First-principles data

[DFT-PBE] gray antimony (Sb), (0001) plane strained biaxially by +2%, remaining dimensions unchanged (remark: doubtful: the k-mesh, or the interpolation on it, may be too coarse): density of states within about 0.2 eV of the Fermi level = 0.059 states/eV per atom